Calculated properties

Task: estimate the vdW-DF2 result for monoclinic Zr₃Pd₂Zn₇ (C2/m, No. 12).
Answer: DOS within ~0.4 eV of E_F 0.838 states/eV per atom

Task: estimate the SevenNet-0 (machine-learned potential) result for a Lu-on-Sc substitution (LuSc) in rhombohedral Sc₂IrNi₃ (R3̄m, No. 166) (1 out of 8).
Answer: substitutional energy 0.07 eV

Task: estimate the DFT-HSE06 result for monoclinic NiAuSn₆ (C2/m, No. 12).
Answer: DOS within ~0.4 eV of E_F 0.420 states/eV per atom

Task: estimate the MS-PBEl result for a free-standing 2D crystal of monoclinic HfNbSn₂S₈ (Pm, No. 6) (number of layers: 2) (remark: doubtful).
Answer: work function φ 5.61 eV

Q: What does r²SCAN50 give for monoclinic ordered Bi₂Se₀.₅STe₁.₅ (Pm, No. 6) (remark: doubtful: it includes the strain energy of another functional's geometry)?
A: The ΔE_mix vs. R3m Bi₄Se₃Te₃ and R3m Bi₄S₃Te₃ is 0.322 meV/atom.

Task: estimate the DFT-HSE06 result for monoclinic Rb₃KZn₂SnPb (Pm, No. 6).
Answer: average distance from Pb to its 2 nearest neighbors 2.676 angstrom and average distance from Sn to its 2 nearest neighbors 2.619 angstrom

Q: What does DFT-r2SCAN give for a neutral Na vacancy (site 4 of 5) in Na8Cu5O10 (Cm) (46-atom cell)?
A: The average displacement of first-nearest-neighbor atoms away from the defect site is 0.018 angstrom and the largest displacement of a host atom is 2.754 angstrom.

Task: estimate the MACE-MPA-0 (machine-learned potential) result for orthorhombic NbCo₅ (Cmmm, No. 65).
Answer: G_H 100.6 GPa, VRH-averaged elastic modulus E 259.3 GPa, Voigt-Reuss-Hill Poisson ratio ν_VRH 0.289, polycrystalline longitudinal sound velocity 6.128 km/s, polycrystalline transverse sound velocity 3.339 km/s and Debye temperature Θ_D from the average sound velocity 485.8 K